First-principles data

Calculations on the gas-phase dissociative ionization e⁻ + InCpMe2 → InCpMe⁺ + CH3 + 2 e⁻ with r2SCAN-D4//ωB97X-D3(BJ) (remark: not checked against measurements) yield a thermochemical threshold energy at 0 K of 8.21 eV.
Calculations on the gas-phase dissociative ionization e⁻ + B(SiH3)3 → B(SiH3)2⁺ + SiH3 + 2 e⁻ with r2SCAN-D4//ωB97X-D3(BJ) (remark: not checked against measurements) yield a thermochemical threshold energy at 0 K of 10.69 eV.
With r2SCAN-D4//PBE0-D3(BJ), we obtain for the gas-phase reaction GaH2(iBu) → GaH + isobutane (remark: not checked against measurements) an activation enthalpy at 298 K (one step) of 239.6 kJ/mol.
With rev-vdW-DF2, we obtain for an ordered monolayer of the phosphonic acid C10H6F17O3P (R-PO(OH)2 → RPO3H* + H*, R = 1H,1H,2H,2H-perfluorodecyl, H* on a surface anion) on (-111) face of bare monoclinic ZrO2 (remark: this kind of calculation missed its lab check; at one density or more, protons moved, so the layer isn't quite the equation's product) a packing density with the lowest energy per molecule (out of 2.25 and 3.38) of 2.25 molecules/nm².